vapor-phase silylation Pt(acac)2 + SiHCl3 → Pt(SiCl3)(acac) + Hacac, Hacac: acetylacetone (enol), acac: acetylacetonate | r2SCAN-D4//ωB97X-D3(BJ) (remark: not checked against measurements) | TS enthalpy at 298 K relative to separated reactants (singlet pathway, step 2 of 2) 22.7 kJ/mol
wurtzite aluminum nitride in P63mc, Ti_Al–Sc_Al center, charge 0, spin 1/2, about Cs symmetry, nucleus: Al with 4 N at 1.88 to 1.91 Å, 2.98 Å from the atom with the most spin, mean of 2 alike | DFT-HSE06 (remark: the isotropic part lacks core polarization) | smallest-magnitude principal value of the ²⁷Al hyperfine tensor 2.69 MHz | intermediate-magnitude principal value of the ²⁷Al hyperfine tensor 2.99 MHz | largest-magnitude principal component of A(²⁷Al) 4.66 MHz
the reaction Ir(CH2CHCHCH2)(Cp)* → Ir(cyclo[CCHCHCHCH])(CH2CHCHCH2)* + H* on Ir(111) | harmonic transition-state theory on RPBE//rev-vdW-DF2 (remark: an adsorbate's ring lies on the surface, and has nearly left its metal) | log10 of the reverse rate constant in s⁻¹ at 300 °C, per site at unit coverages -6.2
corundum (alumina), Ta_Al defect, charge -1, spin 3/2, about C3 symmetry, nucleus: Al with 6 O at 1.79 to 2.01 Å, 3.24 Å from the atom with the most spin, mean of 3 alike | DFT-HSE06 (remark: the isotropic part lacks core polarization) | smallest-magnitude principal value of the ²⁷Al hyperfine tensor 3.88 MHz | intermediate-magnitude principal value of the ²⁷Al hyperfine tensor 4.51 MHz | largest-magnitude principal component of A(²⁷Al) 5.57 MHz
(La, Ta):ZrO2, antipolar orthorhombic Pbca, La/(all cations) = 6.25%, Ta/(all cations) = 6.25%, clamped to the polar phase's (001) plane at -2% biaxial strain, in its own lowest orientation, one quasi-random Zr28La2Ta2O64 cell | DFT (LDA) (remark: not checked against measurements) | pseudocubic short-axis length 4.951 Å | intermediate-length cell edge in the pseudocubic setting 5.125 Å | max(apc, bpc, cpc) 5.233 Å
gaseous PH(NH2), name: amidohydridophosphorus | binary-encounter-Bethe (BEB) theory on G0W0 levels//ωB97X-D3(BJ) (remark: not checked against measurements; a structure keeps a stray imaginary mode) | total electron-impact ionization cross section at 8 eV 0.0686 Å² | total electron-impact ionization cross section at 10 eV 0.375 Å² | total electron-impact ionization cross section at 12 eV 0.859 Å² | total electron-impact ionization cross section at 15 eV 1.88 Å² | total electron-impact ionization cross section at 20 eV 3.44 Å² | total electron-impact ionization cross section at 30 eV 5.59 Å²
β-silicon nitride, Si_N–Al_Si center, on the N site with 3 Si neighbours at a mean 1.73 Å, net spin 0 μB at charge +2 and 1 μB at charge +1 | DD-r2SCAN (remark: it has rearranged away from the named sites; one charge is never the lowest (negative U); such barriers missed their lab check, and real ones can be far lower) | Marcus-theory energy barrier to electron capture, initial charge +2 1.31 eV | classical activation energy for hole capture at charge +1, from the CC diagram 0.08 eV | activation barrier for capture of a hole at charge +1, Marcus model 0.04 eV
rhombohedral Bi2Te3 in R-3m, interstitial Ni | DFT-HSE06 (remark: a lower state may be missing; a charge may not be stable; a further charge may be stable; this method missed its lab check) | highest stable charge q 2 e
solid Mo(C11H19N2)4 (C11H19N2 has SMILES CC(C)(C)c1cc(C(C)(C)C)[n-]n1), molecular crystal, space group C2/c, 2 formula units per primitive cell | rev-vdW-DF2 | calculated density 1.192 g/cm³ | lattice parameter along the unique axis 11.409 Å
amorphous indium gallium zinc oxide with an atomic ratio of In:Ga:Zn = 4:2:3, O atom (neighbours Zn at 1.93 Å (which has 5 O), In at 2.06 Å (6 O), In at 2.07 Å (5 O)), defect-free, quenched sample 5, 1 eV broadening, energy scale calibrated to ZnO's measured peak | r2SCAN with a full core hole (remark: not checked against measurements; a learned potential made the glass) | peak absorption cross section at the oxygen K edge (1st peak out of 3) 0.90 Mb | maximum cross-section σ_max of O K-edge absorption peak 2 of 3 0.91 Mb | peak absorption cross section σ_peak at the oxygen K edge (3rd peak out of 3) 0.74 Mb
amorphous In-Ga oxide (In:Ga = 2:1), O atom (neighbours Ga at 1.86 Å (which has 4 O), In at 2.17 Å (5 O), In at 2.22 Å (7 O), In at 2.41 Å (7 O)), defect-free, quenched sample 4 | LAK ΔSCF on r2SCAN geometries (remark: not checked against measurements; a learned potential made the glass) | core-electron binding energy shift ΔCEBE of O 1s from the O mean in the defect-free film -0.07 eV
Si on Ga's site with added H near the interface of Si3N4 on the polar faces of GaN, 0.8 Å into the GaN from interface 1, the Ga face, (0001), of GaN against Si3N4 | DFT-HSE06 (remark: one site in one model; a metastable level; this method missed its lab check) | trap energy ET − EV for the +1/0 transition, with respect to the GaN valence band 1.52 eV
MoO2Cl2 on B/Mo(321) at an B precoverage of 16.2 atoms/nm², 1.11 nm² cell | rev-vdW-DF2 (remark: it may split as it lands; the search may have missed a lower arrangement of the layer) | adsorbate net charge from Bader charge analysis -1.30 e | change in work function due to adsorption 0.76 eV | largest harmonic frequency of the adsorbed species 786 cm^-1
Si–Si bond cleavage in the silicon cluster model SiH3-SiH3 by OH⁻ in aqueous solution, 6 further explicit waters, etchant at 1 mol/L, associative path | ωB97M-V/C-PCM//B3LYP-D4 (remark: this method missed its lab check; the change with temperature is unreliable) | log10 of the reaction rate per bond in 1/s from the Eyring equation at 80 °C with 1 M etchant 4.6
amorphous indium gallium zinc oxide with an atomic ratio of In:Ga:Zn = 10:1:1, O atom (neighbours Ga at 1.90 Å (which has 4 O), Zn at 2.03 Å (5 O), In at 2.20 Å (3 O), In at 2.29 Å (5 O); 4.51 Å from the defect) at an O vacancy holding one H (charge 0; as H on metal; the missing O was bonded to 3 In and 1 Ga; nearest metals Ga at 1.8 Å, In at 2.3 Å, In at 2.5 Å, In at 2.8 Å and In at 3.5 Å) | HSE06 on r2SCAN geometries (remark: a learned potential made the glass; it may ionize in a larger cell; this form is never the stable one in HSE06) | atomic s spin population ρs in the PAW sphere 0.006 electrons | p-projected spin density integrated over the atomic PAW sphere 0.053 electrons
GaN(10-10) surface with each top-layer Ga capped by one NH2 and each top-layer N by one H, band of the Ga-N stretch of NH2 bonded to Ga (4 modes per cell) at the reacting site before the step N-H* + HfCl4 → N-HfCl3* + HCl, 1.0 nm² cell | DFT-PBEsol | harmonic vibrational frequency (intensity-weighted average) 582 cm^-1
H-covered diamond(111) at 1 monolayer (H : top C = 1:1), etch step (*C)3CH + HF(g) → (*C)3CF + H2(g) (HF replacing H), 0.88 nm² cell | rev-vdW-DF2//r2SCAN+rVV10 (remark: r2SCAN+rVV10 missed its lab check on barriers) | activation energy from the adsorbed state 3.25 eV | energy of the transition state with respect to the infinitely separated reactants 3.15 eV | reverse barrier from the adsorbed products 2.59 eV | overall activation energy (maximum energy rise from any state to any later state, desorption included) 3.25 eV
rutile SnO2 in P42/mnm, V migration by the interstitial mechanism, path: the lowest for long-range travel along one line, charge +3 | DFT-r2SCAN (remark: the supercell may bias an open shell's anisotropy; not checked against measurements) | Em(ΔV/V0 = -1.5%, hydrostatic strain) 0.782 eV | Em(ΔV/V0 = +1.5%, hydrostatic strain) 0.685 eV | hopping barrier for (001) biaxial strain of -2% 0.833 eV | hopping barrier for (001) biaxial strain of +2% 0.638 eV | diffusion barrier for the most favourable orientation under uniaxial [100] loading, strain -1% 0.817 eV | diffusion barrier for the most favourable orientation under uniaxial [100] loading, strain +1% 0.797 eV
HfF4(100), reaction Hf(NH2)3* + F* → Hf vacancy + HfF(NH2)3(g) at a top Hf atom (originally bonded to 6 F), 1.52 nm² cell | ωB97M-V//r2SCAN+rVV10 (remark: not checked against measurements) | energy required for desorption of the etch product 4.80 eV
diamond-cubic Ge in Fd-3m, B on Ge's site next to S on Ge's site, at the measured lattice, charge 0, spin 1/2, about Cs symmetry, nucleus: Ge with 3 Ge at 2.42 to 2.43 Å, with the most spin | DFT-HSE06 (remark: the isotropic part lacks core polarization) | ⁷³Ge isotropic HF parameter a -183 MHz | uniaxial part (A∥ − A_iso)/2 of the Ge-73 hyperfine tensor -22.1 MHz
cubic lanthanum oxide, Nb_La defect, on the 24d site with 6 O neighbours at a mean 2.45 Å, with the pure elements as reservoirs | r2SCAN with HSE06 band edges (remark: not checked against measurements) | formation energy with the Fermi level at midgap 1.07 eV | lowest-formation-energy charge state at midgap 2 e
amorphous HfO2 on amorphous SiO2, O atom (bonded to 3 Hf at 2.06 to 2.11 Å; 3.9 Å from the defect's centre; 2.1 Å into the amorphous HfO2 from the interface) at interstitial H (charge +1; 5.8 Å into the amorphous HfO2 from the interface) in a stack | PBEsol ΔSCF on HSE06 geometries (remark: atoms' shifts narrowly missed their lab check; one small model of the interface) | O 1s core-level shift with respect to the mean binding energy in the interior of a-HfO2 without the defect 0.17 eV | O 1s initial-state shift with respect to the average binding energy in the interior of the amorphous HfO2 without the defect 0.15 eV | total minus initial-state O 1s BE shift, both measured from the mean line inside the amorphous HfO2 with the defect absent 0.02 eV
α-quartz silica in P3221, Zr_Si–Zr_Si center, charge -1, spin 1/2, about C1 symmetry, nucleus: Zr with 4 O at 1.97 to 1.99 Å, part of the defect and with the most spin | r2SCAN on HSE06 geometries (remark: a lower, rearranged state exists) | spin-up minus spin-down electron count in the atom's Voronoi cell 0.416 electrons
B1 magnesium oxide, Ti_Mg–Li_Mg center, charge +1, atom: Li with 6 O at 2.06 to 2.25 Å, part of the defect | DFT-r2SCAN | ground-state Bader charge of Li 0.86 e